Calculated properties

1. aluminum and tungsten co-doped o-HfO₂ (Pbcn), dopant contents 6.25% Al and 3.12% W of cation sites, zero stress, one Hf₂₉Al₂WO₆₄ special quasirandom structure (SQS): DFT (r2SCAN) (remark: not checked against measurements) energy relative to the polar orthorhombic Pca2_1 phase -13.6 meV per formula unit
2. hexagonal La₂O₃ (space group P3̄m1), point defect N_O, total spin moment of 0 μB in the +1 charge state and 1 μB in the 0 charge state, with a metastable structure in the +1 charge state: HISS (remark: one charge is never the lowest (negative U); a lower electronic state was found; such values missed their lab check) photon energy of vertical emission on electron capture at charge +1, if radiative 4.47 eV
3. indium gallium oxide (amorphous, 3 In per 1 Ga), O atom (bonded to 2 In and 2 Ga; 3.93 Å from the defect) at an O vacancy holding one H (charge +1; as H on metal; the missing O was bonded to 4 In; nearest metals In at 2.0 Å, In at 2.2 Å, In at 2.4 Å, In at 2.6 Å and In at 3.3 Å): DFT (r2SCAN) (remark: not checked against measurements; a learned potential made the glass; without the cell's charged background, about 0.2 eV higher per unit of positive charge; with the core hole its sign may differ) O 1s BE shift (initial state only) vs. mean O BE of the defect-free film 0.59 eV, initial-state chemical shift of the O 1s XPS binding energy from the same atom's defect-free value 0.06 eV
4. hydroxylated bixbyite In2O3(111), with 3.4 bridging OH per nm², surface O atom (bonded to H and In, and to Ga of the adsorbate; 0.7 Å above the adsorbate-free surface's top heavy atom) beside the adsorbed product of the step O-H* + GaMe3 → O-GaMe2* + CH4, coverage 0.56 per nm²: r²SCAN on r²SCAN+rVV10 geometries (remark: the product may have lower forms) initial-state Bader charge of O (no core hole) -1.27 e, QTAIM charge of O in the presence of the core hole, including the hole's charge -0.79 e
5. theta-Al₂O₃, (Ga_Al–Si_Al) defect complex, charge -1, C1 symmetry, local vibrational mode: the only one, mainly a stretch of O-Si: HSE06 at r²SCAN's lattice (remark: its lab check passed, but had no case like this) harmonic wavenumber 1052 cm⁻¹
6. α-cristobalite SiO₂(101) with 4.9 single silanols per nm², one impact of a neutral 50 eV Ar atom, incident along the normal, aimed at a point 0.1 Å from the highest Si atom, on a line that passes 0.87 Å from O at the top and 1.68 Å from H 0.1 Å above the top, slab at 0 K: r²SCAN molecular dynamics (remark: one trajectory, not a mean) max. Ar depth relative to the highest host atom (positive below, negative above) 0.44 Å, r_min(projectile–H) over the trajectory 2.06 Å, r_min(projectile–O) over the trajectory 1.54 Å, r_min(projectile–Si) over the trajectory 1.59 Å, maximum recoil energy of any Si target atom 6.03 eV, maximum recoil energy of any O target atom 17.11 eV
7. InP(110) slab, initially bare, with Br surface coverage of 4.1 atoms per square nanometre, cell area 1.47 nm²: HSE06//r²SCAN+rVV10 (remark: a rebuilt layer, which a real surface needn't reach; r2SCAN+rVV10 missed its lab check on level shifts) highest occupied state of the slab's upper half relative to the vacuum level -6.36 eV, LUMO level of the upper half of the slab relative to vacuum -4.84 eV
8. the reaction AlH2(CH2CHCH2)* → AlH(CH2CHCH2)* + H* on Al-terminated Ni2Al3(10-11): RPBE//rev-vdW-DF2 (remark: the barrier may be too low, as DFT didn't follow the whole path) activation energy from the adsorbed reactant 0.56 eV, E_TS − E(gas-phase reactant) -1.22 eV
9. Ge, point defect Fe_Ge, at the measured lattice, charge -2, spin 2, about D2d symmetry, nucleus: Ge with 4 Ge at 2.43 to 2.46 Å, 4.01 Å from the atom with the most spin, mean of 4 alike: DD-PBE0 on HSE06 geometries (remark: the isotropic part lacks core polarization) isotropic ⁷³Ge hyperfine constant -1.82 MHz, b(⁷³Ge) (hyperfine tensor with A∥ = a + 2b) -0.12 MHz
10. trigonal Nb₂N (space group P3̄1m), platinum diffusion by exchange with a vacancy, at a Nb lattice site with a paired Nb vacancy, rich limits bounded by the pure elements or by spontaneously forming vacancies, no competing compounds included: RPBE on r²SCAN geometries (remark: the same calculation in r2SCAN missed its lab check; diffusion in real samples may be far faster) diffusion activation energy at the equilibrium vacancy concentration under Nb-rich conditions 5.34 eV, diffusion activation energy at the equilibrium vacancy concentration under N-rich conditions 4.12 eV
11. ferroelectric LiTaO3 (space group R3c), Nb on Ta's site: hybrid DFT (HSE06) (remark: less sure for a partly filled d or f shell; the carriers may be the host's own; a charge may not be stable; the host's gap is unsure) ε(3+/0) − E_v 0.98 eV, E_c − ε(3+/0) 4.44 eV
12. anatase TiO₂(101) without adsorbates, reaction AlCl3 → AlCl2* + Cl* (dissociative adsorption), simulation cell of area 1.16 nm²: transition-state theory on RPBE//r²SCAN+rVV10 (remark: r2SCAN+rVV10 missed its lab check on barriers) decadic logarithm of the unimolecular rate constant (s⁻¹) for reaction of the adsorbed complex at 100 °C 0.6, decadic logarithm of the unimolecular rate constant (s⁻¹) for reaction of the adsorbed complex at 200 °C 3.1, decadic logarithm of the unimolecular rate constant (s⁻¹) for reaction of the adsorbed complex at 300 °C 4.8, decadic logarithm of the unimolecular rate constant (s⁻¹) for reaction of the adsorbed complex at 400 °C 5.9
13. C (space group Fd-3m), B on C's site next to Sn on C's site, charge 0, spin 1/2, about C3v symmetry, nucleus: C with 4 C at 1.52 to 1.55 Å, 2.21 Å from the atom with the most spin, mean of 3 alike: hybrid DFT (HSE06) smallest-magnitude principal component of the carbon-13 HFC tensor 31.5 MHz, ¹³C hyperfine tensor eigenvalue with the second-largest absolute value 31.6 MHz, ¹³C hyperfine principal value A_zz (largest in magnitude) 47.6 MHz, core spin-polarisation contribution to the ¹³C Fermi contact term -4.60 MHz
14. interstitial Cl in a-InGaZnO₄ at a reduced density of 5.24 g/cm³, mean of the values at the individual sites: DFT (r2SCAN) (remark: a learned potential made the glass; not checked against measurements; a lower hop is often missed; one hop doesn't show how mobile it is) minimum single-hop activation energy for Cl migration, q = -1 0.64 eV
15. hexagonal VN (space group P6̄m2), gold diffusion by exchange with a vacancy, substituting for V, as a complex with a vacant V site: DFT (r2SCAN) (remark: a structure wasn't relaxed in its final electronic state) Bader charge of Au in the lowest-energy configuration 0.37 e, magnetic moment of Au in the lowest-energy state 0.02 μB, defect relaxation volume in the ground state 6.2 Å3, nearest gold-nitrogen separation in the lowest-energy state 2.05 Å
16. interstitial H in non-crystalline In-Ge oxide of metal ratio In:Ge = 5:1, realization no. 5 of the 155-atom cell, electron chemical potential at the CBM, atomic reference ½H₂: HISS (remark: a learned potential made the glass; the activation energy is too high, to judge by measurements on In-Ga-Zn oxides) formation energy of the most stable site plus percolation barrier for migration, charge +1 0.09 eV
17. a-HfSiO₄, reaction Si-O + H2S → Si-SH + H-O of one molecule with one Si-O bond, attack at Si with 4 O nearest neighbors, breaking a typical 1.66 Å bond to O, which has 1 Si and 2 Hf neighbors and bond angles of 100° and 101° with that bond: PBE0-D3(BJ) on r²SCAN+rVV10 geometries (remark: barely checked against measurements; a learned potential made the glass; probably about 0.2 eV too low, to judge by coupled cluster on molecules; the search is unsure in glasses with a metal; leaves out any barrier to the bond's final parting; a higher saddle may lie on the way) ΔE‡ (relative to the separated gas molecule and glass) 1.90 eV, E_act with respect to the molecule's most favorable state next to the bond 1.92 eV
18. reaction Ir(C2H4)2(Cp)* → Ir(C2H4)2* + (Cp)* on Ir(111) precovered with 1.9 (Cp) per nm², A = 1.61 nm²: harmonic transition-state theory on RPBE//rev-vdW-DF2 (remark: the layer has a lower arrangement that the search missed; the path may rise further; only an estimate, as no saddle converged; may be too fast, as any rise to the separated fragments isn't counted; the reactant is unbound in this method, so this means little) log₁₀ of the forward rate constant k_f (s⁻¹) at 200 °C -4.6, log₁₀ of the forward rate constant k_f (s⁻¹) at 300 °C -1.6, log₁₀ of the forward rate constant k_f (s⁻¹) at 400 °C 0.5
19. a-InGaZnO (In:Ga:Zn = 2:1:3), In atom (with a share of the trapped electrons; neighbours O at 2.13, 2.36, 2.37 and 2.41 Å; nearest metal Zn at 3.17 Å; 2.02 Å from the defect) at an O vacancy (charge 0; the missing O was bonded to 2 In and 1 Zn; nearest metals In at 2.0 Å, Zn at 2.3 Å, In at 2.6 Å, Zn at 2.6 Å and In at 3.0 Å): LAK on r²SCAN geometries (remark: such values missed their lab check, which had only other elements; a learned potential made the glass; it may ionize in a larger cell) ¹¹⁵In C_Q -237 MHz, quadrupole asymmetry parameter η 0.25
20. orthorhombic TiSi₂ (space group Cmcm), Sb solute, rich limits from the elemental reference phases or the onset of spontaneous vacancy formation, neglecting secondary compound phases: DFT (r2SCAN) (remark: this method missed its lab check) activation energy for Si-vacancy-mediated diffusion at equilibrium under Ti-rich conditions, referenced to the most stable site 0.50 eV, activation energy for Si-vacancy-mediated diffusion at equilibrium under Si-rich conditions, referenced to the most stable site 1.21 eV
21. aqueous cleavage of the Ge-Si bond of GeH2-Si on an edge of a ten-atom cage cut from silicon and capped with H, as on a (100) face, with Si elsewhere (a cluster model of SiGe) by water, +3 explicit H2O, pure H2O, direct, no adduct: PBE0-D3(BJ)/SMD//B3LYP-D4 (remark: this method missed its lab check; rough, as its top isn't a saddle; ωB97M-V's barriers for Ge and SiGe are far above those from measured etch rates) ΔG‡ at 25 °C (maximum rise in G from the reactants or any prior minimum) 177.4 kJ/mol, log10(k_Eyring/s⁻¹) per bond at 25 °C in pure water -18.3
22. SiGe (F-43m) with Cd on 3.12% of the Ge sites (7.3×10²⁰ cm⁻³), ordered alloy, periodic array of neutral dopants, at the undoped r2SCAN lattice, no spin-orbit coupling: TASK on r²SCAN geometries (remark: the same calculation in HSE06 missed its lab check) optical hole mass with E_F shifted rigidly in the undoped host bands to give the same hole count 0.321 m_0, bare plasma frequency ω_p of the pristine host under rigid-band p-type doping to the same carrier density 2.51 eV
23. clean MgO(100), Al atom (bonded to O and 2 C, and to O of the surface) of intact adsorbed AlMe2(OiPr), adsorption density 0.71 nm⁻²: r²SCAN+rVV10 length of the Al–O bond 1.77 Å, length of the Al–C bond 1.98 Å, Al–O bond length to the surface 1.83 Å, vertical distance above the highest heavy atom of the adsorbate-free surface 2.1 Å
24. a-InGaZnO (In:Ga:Zn = 1:1:4), Zn atom (bonded to 4 O at 1.90 to 2.09 Å), pristine structure from quench run 5: HSE06 on r²SCAN geometries (remark: such values missed their lab check; a learned potential made the glass) ⁶⁷Zn quadrupolar coupling constant C_Q 42.2 MHz